Within DFT-r2SCAN, the trigonal Mg6Pt2Ag (10-11) surface in P-3m1 (d_slab = 7.2 Å) is found to have a density of states within about 0.2 eV of the Fermi level of 0.401 states/eV per atom. Within DFT-r2SCAN, the (110) surface of TiV2Ru in F-43m (10.6 Å film) is found to have a density of states within about 0.2 eV of the Fermi level of 1.141 states/eV per atom. tetragonal Pt3Au in P4/mmm was studied in vdW-DF3-opt1, where its density of states within about 0.2 eV of the Fermi level equals 1.434 states/eV per atom and its mean Fermi velocity equals 3.250 10⁵ m/s. Ba5Ca in P4/mmm was studied in DFT-PBEsol, where its density of states within about 0.2 eV of the Fermi level equals 1.348 states/eV per atom. the rhombohedral Ir2PdSn4 (10-11) surface in R-3m (d_slab = 7.2 Å) was studied in DFT-r2SCAN, where its density of states within about 0.2 eV of the Fermi level equals 0.491 states/eV per atom. Within WC, L10 VRh is found to have a density of states within about 0.2 eV of the Fermi level of 1.086 states/eV per atom and a mean Fermi velocity of 4.409 10⁵ m/s. Within DFT-r2SCAN, the (100) surface of Zr2Pt2Ga in C2/c (13.3 Å film) is found to have a density of states within about 0.2 eV of the Fermi level of 0.698 states/eV per atom. Within WC, tetragonal MnAu4Ag in P4/mmm (remark: not the ground state) is found to have a density of states within about 0.2 eV of the Fermi level of 0.386 states/eV per atom, a spin polarisation near the Fermi level of -21.14 % and a largest spin moment on one atom of 3.980 μB. A (100)-oriented film of CoGe2 (ca. 7 Å thick, outermost cobalt exchanged for iridium) was studied in DFT-HSE06, where its density of states within about 0.2 eV of the Fermi level equals 0.354 states/eV per atom. the orthorhombic Sr3Mg2Au3Sn (1 1 0) surface in Amm2 (d_slab = 8.2 Å) was studied in DFT-HSE06, where its density of states within about 0.2 eV of the Fermi level equals 0.422 states/eV per atom. Within DFT-PBEsol, Ba4Zn2In in R-3m is found to have a density of states within about 0.2 eV of the Fermi level of 0.925 states/eV per atom. Within HSEsol, the tetragonal VMo4GeSi2 (1 0 1) surface in I4/mcm (d_slab = 8.6 Å) is found to have a density of states within about 0.2 eV of the Fermi level of 0.486 states/eV per atom. Within DFT-r2SCAN, the tetragonal Pd4Au3Sn (1 0 0) surface in I4/mmm (d_slab = 4.2 Å) (remark: doubtful) is found to have a density of states within about 0.2 eV of the Fermi level of 0.528 states/eV per atom. the tetragonal Hf3Ge2 (1 0 1) surface in P4/mbm (d_slab = 8.1 Å) was studied in DFT-PBEsol, where its density of states within about 0.2 eV of the Fermi level equals 0.800 states/eV per atom. Within EV93, the tetragonal La2Rh2Pd (1 0 1) surface in P4/mbm (d_slab = 12.0 Å) is found to have a density of states within about 0.2 eV of the Fermi level of 0.410 states/eV per atom. Within DFT-r2SCAN, a (10-10)-oriented film of La6GaSb2 (~15 Å thick, indexed on the ordered crystal's axes, outermost La replaced by Y) is found to have a density of states within about 0.2 eV of the Fermi level of 1.312 states/eV per atom. the tetragonal Ni2AuIn2 (1 0 0) surface in P4/mbm (d_slab = 13.7 Å) was studied in DFT-HSE06, where its density of states within about 0.2 eV of the Fermi level equals 0.390 states/eV per atom. Within DFT-r2SCAN, a (100) film of BaCuGe3 (about 9 Å thick (on the ordered crystal's own axes), with Au for the outermost Cu) (remark: doubtful) is found to have a density of states within about 0.2 eV of the Fermi level of 0.257 states/eV per atom. Within DFT-PBEsol, the (311) surface of Ni in Fm-3m (11.5 Å film) is found to have a density of states within about 0.2 eV of the Fermi level of 1.698 states/eV per atom, a spin polarisation near the Fermi level of -79.64 % and a largest spin moment on one atom of 0.742 μB. Within DFT-r2SCAN, a (001)-oriented film of Sc2N (ca. 7 Å thick, outermost scandium exchanged for gallium) is found to have a density of states within about 0.2 eV of the Fermi level of 0.287 states/eV per atom. The (10-10) surface of PdF3 in P321 (15.6 Å film) was studied in DFT-PBEsol, where its density of states within about 0.2 eV of the Fermi level equals 0.585 states/eV per atom. Within optB88-vdW, orthorhombic Sc2Pt4AlSi in Amm2 is found to have a density of states within about 0.2 eV of the Fermi level of 0.325 states/eV per atom. Within TM, monoclinic ordered InAs0.4Sb0.6 in C2/m is found to have a density of states within about 0.2 eV of the Fermi level of 0.535 states/eV per atom. Within DFT-r2SCAN, tetragonal SrNi2Ge2 in I4/mmm is found to have a density of states within about 0.2 eV of the Fermi level of 0.583 states/eV per atom.